First-principles data

With transition-state theory on RPBE with PBEsol's prefactor, we obtain for Pt adatom at a close-packed Ta(110) step (remark: the same calculation in r2SCAN+rVV10 missed its lab check on barriers; the prefactor is assumed, and may be tenfold off) a k_ex,down per path (T = 25 °C) of 1.7e-05 s⁻¹, a k_ex,down per path (T = 100 °C) of 0.040 s⁻¹, a k_ex,down per path (T = 250 °C) of 290 s⁻¹ and a k_ex,down per path (T = 400 °C) of 40000 s⁻¹.